DFT results

TaNbC2 (space group P4/mmm), -0.75% biaxial strain in the (110) plane
functional: SevenNet-l3i5 (machine-learned potential)
V/N: 11.2 A^3/atom

Bi1 Ga1 O3 (space group R3c), (0001) plane strained biaxially by -2.25%
functional: PBEsol
V/N: 11.7 A^3/atom

Cs2CuYCl6 (space group Fm-3m)
functional: rev-vdW-DF2
V/N: 28.1 A^3/atom

Co2 Mo1 (space group Fd-3m)
functional: SevenNet-0 (machine-learned potential)
V/N: 12.2 A^3/atom